With DFT (PBEsol), we obtain for tetragonal Co2VGe2 [I4/mmm] a density of states within about 0.4 eV of the Fermi level of 1.115 states/eV per atom, a spin polarisation near the Fermi level of 11.46 % and a largest spin moment on one atom of 0.680 μB.
Calculations on neutral V_Ge in trigonal Sr3AuIn3Ge2 [P31m] (supercell of 27 atoms) with HSE06 hybrid DFT yield a density of states within about 0.4 eV of the Fermi level of 0.220 states/eV per atom.
With HSE06 hybrid DFT, we obtain for rhombohedral Sr4Ag [R-3m] a density of states within about 0.4 eV of the Fermi level of 0.898 states/eV per atom.
With r2SCAN meta-GGA, we obtain for Cd substituting for Al in CaGa3Al [I4mm] (1 in 9) a density of states within about 0.4 eV of the Fermi level of 0.232 states/eV per atom.